Calculated properties

We ran HSE06 on the (110) surface of zincblende beryllium polonide (t_film = 6.2 Å) and found that its CBM depth below vacuum is 3.8 eV.
We ran BLYP on HfTi2Pt2NiAl3 (Amm2, no. 38) and found that its E_form is -0.9 eV per atom.
We ran vdW-DF-C09 on a Cd dopant on a Ti site (Cd_Ti) in Cr3Si-type Ti3Pt (with 16.7% cadmium) and found that its DOS within ~0.4 eV of E_F is 1.109 states/eV per atom.
When CaN6 (Fddd, no. 70) is calculated with HSE06, the calculated VBM–CBM gap is 4.8 eV.
When the (10-10) surface of PtNi2Al3 (P-3m1, no. 164) (t_film = 10.8 Å) is calculated with TM (remark: doubtful: it includes the strain energy of another functional's geometry), the γ_surf is 2.2 J m⁻².
When the (110) surface of Ba4Mg5Y (P4/mmm) (5.8 Å film) is calculated with r2SCAN, the electron work function is 2.5 eV.
When the (11-20) surface of Bi2SbTe (R-3m) (13.8 Å film) is calculated with PBEsol, the γ_surf is 0.3 J m⁻².
When a neutral Li interstitial defect (Li_i) in ScAuO3 (Cmmm, no. 65) (30-atom simulation cell) is calculated with PBEsol, the calculated E_gap (HOMO-LUMO) is 0.245 eV.
When the (010) surface of CaMg2S3 (Immm, no. 71) (t_film = 5.4 Å) is calculated with HSE06, the calculated VBM–CBM gap is 4.1 eV.
When a Fe dopant on a Ge site (Fe_Ge) (site 1 of 2) in YGe2NbO8 (I-4m2, no. 119) (1 out of 6) is calculated with SOGGA, the largest on-site spin moment is 2.940 Bohr magnetons.
We ran PET-MAD-S 1.6 (machine-learned potential) on a Hg dopant on an Au site (Hg_Au) in Ba2Pd4AuGe3 (P-4m2, no. 115) (1 out of 4) and found that its substitution energy is -0.1 eV.
We ran r²SCAN+D3(BJ)-ATM on Mg2ScGe (P4/mmm, no. 123) and found that its DOS within ~0.4 eV of E_F is 0.336 states/eV per atom.